First-principles data

- loss of one H atom from adsorbed CH₃CHCH₂ to the surface, forming CH₂CHCH₂* and H*, on Si-terminated NiSi₂(111): harmonic transition-state theory on optB88-vdW//rev-vdW-DF2 (remark: the same calculation in rev-vdW-DF2 missed its lab check on barriers) log10 of the forward rate coefficient in s⁻¹ at 200 °C 5.3, log10 of the forward rate coefficient in s⁻¹ at 300 °C 6.7, log10 of the forward rate coefficient in s⁻¹ at 400 °C 7.8, log10 of the reverse reaction rate per site in s⁻¹ at unit coverages and 300 °C 7.8, log10 of the reactive sticking coefficient at 300 °C -2.0